formula; space group; system; method; result
CuAu-I Ga0.5Al0.5As; -; Ni_Al defect, alloy with an ordered atomic arrangement; r2SCAN; "Bader charge of the Ni atom in charge state 0 0.38 e; Bader charge of the Ni atom in charge state -1 0.37 e; Bader charge of the Ni atom in charge state -2 0.20 e"
YAG (Y3Al5O12); Ia-3d; Ni on Y's site; r2SCAN; "Bader charge of the Ni atom in charge state -1 1.29 e; Bader charge of the Ni atom in charge state -2 0.73 e"